DFT results

formula  symmetry  method  longitudinal wave speed cL in a polycrystal [km s⁻¹]  aggregate shear-wave velocity VS [km s⁻¹]  ΘD (elastic) [K]  observed
Ag7AuAlGeSb  Cm  DFT-PBEsol  3.695  1.510  196.6  -
Ba2HgIn  Immm  MACE-MPA-0 (machine-learned potential)  2.723  1.601  157.1  -
NbMo  Fd-3m  PET-OMat-S (machine-learned potential)  5.615  2.561  334.9  Nb0.5Mo0.5 (alloy, bcc, Im-3m): Debye temperature 380 K (calorimetric)
CaMg2Hg3O6  C2/m  DFT-PBEsol  4.084  1.849  255.0  -
Sc4Cu4Al4InSn3  Immm  DFT-PBEsol  5.346  3.136  399.5  -
Sr3InO  Pm-3m  SevenNet-l3i5 (machine-learned potential)  3.812  2.162  233.3  -
In3Al2PAs4  Imm2  DFT-PBEsol  4.730  2.585  292.3  -
Zn4SiGe3O12  R3  DFT-PBEsol  7.676  4.252  671.4  -